First-principles data

| Compound | System | Theory | Remark | Result |
|---|---|---|---|---|
| Mo at the fcc Cu Σ9 (221)[11̄0] symmetric tilt GB | A = 0.77 nm² per solute | DFT-r2SCAN | only its sign was checked against measurements | Rice-Wang change in the work of separation per solute atom (negative if embrittling) (solute left where the cleavage finds it) 0.45 eV; change in the work of separation per area (solute left where the cleavage finds it) 0.09 J/m² |
| Zn at the symmetric [12̄10] tilt grain boundary with (101̄1) boundary plane in hcp Ru | A = 0.66 nm² per solute | RPBE | only its sign in r2SCAN was checked against measurements | Rice-Wang change in the work of separation per solute atom (negative if embrittling) (solute at its most stable site on either fracture surface) -0.96 eV |
| B at the coincidence interface of Mo(110) with N-terminated TiN(111) | one solute atom per 0.98 nm², matched at 14:13 surface cells, rotated by 0.8°, TiN strained by 0.2% and -2.7% | DFT-r2SCAN | this method missed its lab check; an idealized interface, with no sites tried inside the TiN; the fracture surfaces are metastable | Rice-Wang change in the work of separation per solute atom (negative if embrittling) (solute on the Mo fracture surface) -1.14 eV; change in the work of separation per area (solute on the Mo fracture surface) -0.19 J/m² |
| Zn impurity at the bcc-Mo Σ13(510)[001] STGB | A = 0.76 nm² per solute | RPBE | only its sign in r2SCAN was checked against measurements | Rice-Wang change in the work of separation per solute atom (negative if embrittling) (solute left where the cleavage finds it) -1.19 eV |
| Cu impurity at the coincidence interface of (110)-oriented Mo and (0001)-oriented Ru | Γ = 1/1.05 atoms/nm², 15:16 interface supercell, twisted by 24.7°, Ru lattice strained 3% and 0.9% | DFT-PBEsol | the same calculation in r2SCAN missed its lab check; an idealized interface, with no sites tried inside the Ru | Rice-Wang change in the work of separation per solute atom (negative if embrittling) (solute on the Mo fracture surface) -0.21 eV |
| H at the Σ11 (113)[1-10] symmetric tilt grain boundary in fcc Ir | one solute atom per 0.86 nm² | DFT-r2SCAN | only its sign was checked against measurements | Rice-Wang change in the work of separation per solute atom (negative if embrittling) (solute left where the cleavage finds it) -1.33 eV; change in the work of separation per area (solute left where the cleavage finds it) -0.25 J/m² |
| Ti substituting for Mo at the (112)[1-10] symmetric tilt grain boundary in C11b MoSi2 | one solute atom per 0.82 nm² | DFT-r2SCAN | not checked against measurements | Rice-Wang change in the work of separation per solute atom (negative if embrittling) (solute at its most stable site on either fracture surface) 0.12 eV; change in the work of separation per area (solute at its most stable site on either fracture surface) 0.02 J/m²; free-surface segregation energy from a substitutional site in bulk MoSi2 (negative if bound) (solute at its most stable site on either fracture surface) -0.84 eV |
| Zr at the coincidence interface of Ru(0001) with β-Si₃N₄(0001) | area per solute 1.58 nm², supercell with 25:3 surface cells, rotation angle 30°, in-plane strains in Si₃N₄ of 2.6% and 2.6% | DFT-PBEsol | the same calculation in r2SCAN missed its lab check; an idealized interface, with no sites tried inside the Si3N4 | Rice-Wang change in the work of separation per solute atom (negative if embrittling) (solute on the Ru fracture surface) 0.78 eV |
| Si substituting for Rh at the Σ3 (112)[1-10] symmetric tilt grain boundary in CsCl-type RhAl | one solute atom per 0.87 nm² | RPBE | not checked against measurements | Rice-Wang change in the work of separation per solute atom (negative if embrittling) (solute at its most stable site on either fracture surface) -1.93 eV |
| C at the coincidence interface of Cu(111) with Ta-terminated WC-type TaN(0001) | one solute atom per 0.66 nm², matched at 4:3 surface cells, rotated by 30°, TaN strained by -0.6% and -0.6% | DFT-r2SCAN | this method missed its lab check; an idealized interface, with no sites tried inside the TaN; the two sides sheared, so it depends on the coverage; the host has moments that may be an artifact; the conductor would break within itself first | Rice-Wang change in the work of separation per solute atom (negative if embrittling) (solute on the Cu fracture surface) 1.74 eV; change in the work of separation per area (solute on the Cu fracture surface) 0.42 J/m² |
| N at the Ir(111)‖3C-SiC(111) coincidence interface, SiC being Si-terminated | area per solute 0.77 nm², supercell with 4:3 surface cells, rotation angle 30°, in-plane strains in SiC of 1.9% and 1.9% | DFT-PBEsol | the same calculation in r2SCAN missed its lab check; an idealized interface, with no sites tried inside the SiC; the conductor would break within itself first; includes a transfer of charge that parted faces wouldn't have | Rice-Wang change in the work of separation per solute atom (negative if embrittling) (solute on the SiC fracture surface) -2.57 eV |
| phosphorus at the coherent Rh(111)//Ru(0001) interphase boundary | Γ = 1/0.75 atoms/nm², 1:1 interface supercell, twisted by 0°, Ru lattice strained -0.6% and -0.6% | DFT-PBEsol | the same calculation in r2SCAN missed its lab check; an idealized interface, with no sites tried inside the Ru; the conductor would break within itself first | Rice-Wang change in the work of separation per solute atom (negative if embrittling) (solute on the Ru fracture surface) -1.59 eV |
| S impurity at the coincidence-matched Cu(111)/Ta(110) (bcc) heterointerface | Γ = 1/0.78 atoms/nm², 14:10 interface supercell, twisted by 10.2°, Ta lattice strained 3.1% and -2.7% | DFT-PBEsol | the same calculation in r2SCAN missed its lab check; an idealized interface, with no sites tried inside the Ta; the conductor would break within itself first | Rice-Wang change in the work of separation per solute atom (negative if embrittling) (solute on the Cu fracture surface) -0.46 eV |
| C substituting for Si at the coincidence interface of Si-terminated CoSi2(111) with Ta-terminated WC-type TaN(0001) | one solute atom per 0.86 nm², matched at 7:12 surface cells, rotated by 10.9°, TaN strained by -2.2% and -2.2% | DFT-r2SCAN | this method missed its lab check; an idealized interface, with no sites tried inside the TaN; the conductor would break within itself first | Rice-Wang change in the work of separation per solute atom (negative if embrittling) (solute on the TaN fracture surface) 0.55 eV; change in the work of separation per area (solute on the TaN fracture surface) 0.10 J/m² |
| interstitial H at the coincidence interface of C54 TiSi2(001) with two sheets of graphene | one solute atom per 0.59 nm², matched at 1:4 surface cells, rotated by 0.1°, graphene strained by -2.8% and -3.4%, with a the shortest axis and c the longest | r2SCAN+rVV10 | the same calculation in r2SCAN missed its lab check; an idealized interface, with no sites tried inside the graphene | Rice-Wang change in the work of separation per solute atom (negative if embrittling) (solute on the TiSi2 fracture surface) -0.15 eV; change in the work of separation per area (solute on the TiSi2 fracture surface) -0.04 J/m² |
| molybdenum substituted for cobalt at the Σ11 (113)[11̄0] symmetrical tilt grain boundary in fluorite-structured CoSi₂ | A = 0.94 nm² per solute | RPBE | not checked against measurements; the fracture surfaces are metastable | Rice-Wang change in the work of separation per solute atom (negative if embrittling) (solute left where the cleavage finds it) 0.38 eV |
| nitrogen atom occupying an interstitial hole at the (101) twin grain boundary in MnP-type NiSi | A = 1.01 nm² per solute | DFT-r2SCAN | not checked against measurements; the fracture surfaces are metastable | Rice-Wang change in the work of separation per solute atom (negative if embrittling) (solute at its most stable site on either fracture surface) -1.40 eV; change in the work of separation per area (solute at its most stable site on either fracture surface) -0.22 J/m²; free-surface segregation energy from an interstitial site in bulk NiSi (negative if bound) (solute at its most stable site on either fracture surface) -2.50 eV |
| B substituting for Si at the coincidence interface of Si-terminated CoSi2(111) with Si-terminated 3C-SiC(111) | one solute atom per 1.10 nm², matched at 9:13 surface cells, rotated by 13.9°, SiC strained by 1.5% and 1.5% | RPBE | the same calculation in r2SCAN missed its lab check; an idealized interface, with no sites tried inside the SiC | Rice-Wang change in the work of separation per solute atom (negative if embrittling) (solute on the CoSi2 fracture surface) 0.25 eV |
| Mg_Ni at the Σ5 (310)[001] STGB of CsCl-type NiAl | A = 0.78 nm² per solute | DFT-r2SCAN | not checked against measurements; the host has moments that may be an artifact | Rice-Wang change in the work of separation per solute atom (negative if embrittling) (solute at its most stable site on either fracture surface) -1.73 eV; change in the work of separation per area (solute at its most stable site on either fracture surface) -0.36 J/m²; free-surface segregation energy from a substitutional site in bulk NiAl (negative if bound) (solute at its most stable site on either fracture surface) -2.86 eV |
| B solute at the Σ5(310)[001] STGB in fcc Rh | A = 0.91 nm² per solute | DFT-PBEsol | only its sign in r2SCAN was checked against measurements | Rice-Wang change in the work of separation per solute atom (negative if embrittling) (solute left where the cleavage finds it) 0.17 eV |
| tungsten atom replacing iridium at the Σ3 [11̄0](112) symmetric tilt grain boundary in IrAl of CsCl type | A = 0.88 nm² per solute | DFT-r2SCAN | not checked against measurements | Rice-Wang change in the work of separation per solute atom (negative if embrittling) (solute at its most stable site on either fracture surface) 0.44 eV; change in the work of separation per area (solute at its most stable site on either fracture surface) 0.08 J/m²; free-surface segregation energy from a substitutional site in bulk IrAl (negative if bound) (solute at its most stable site on either fracture surface) 0.18 eV |
| C at the coincidence interface of Mo(110) with Al-terminated α-Al2O3(0001) | one solute atom per 0.77 nm², matched at 11:4 surface cells, rotated by 7.1°, Al2O3 strained by 2.4% and -3.9% | RPBE | the same calculation in r2SCAN missed its lab check; an idealized interface, with no sites tried inside the Al2O3; the cell's two interfaces act on each other across the thin layer | Rice-Wang change in the work of separation per solute atom (negative if embrittling) (solute on the Mo fracture surface) 0.02 eV |
| sulfur substituted for nickel at the Σ11 (113)[11̄0] symmetrical tilt grain boundary in fluorite-structured NiSi₂ | A = 0.72 nm² per solute | DFT-PBEsol | not checked against measurements | Rice-Wang change in the work of separation per solute atom (negative if embrittling) (solute left where the cleavage finds it) -1.84 eV |
| Co at the Rh(111)/TiN(111) coincidence interface with Ti-terminated TiN | area per solute 1.00 nm², supercell with 16:13 surface cells, rotation angle 13.9°, in-plane strains in TiN of -0.4% and -0.4% | DFT-r2SCAN | this method missed its lab check; an idealized interface, with no sites tried inside the TiN; the conductor would break within itself first | Rice-Wang change in the work of separation per solute atom (negative if embrittling) (solute on the Rh fracture surface) -0.21 eV; change in the work of separation per area (solute on the Rh fracture surface) -0.03 J/m² |